First-principles data

| formula | space group | case | method | result |
|---|---|---|---|---|
| Pb3SnTe2S2 | P4/mmm | - | DFT-PBE | formation energy -0.36 eV per atom |
| Ru2ZnSi | P4/mmm | (110) surface, 4.1 Å film | DFT-PBEsol | mean NN distance 2.489 Å; z_max − z_min of the slab's atomic positions 2.217 Å; shortest interatomic distance d_min 2.444 Å |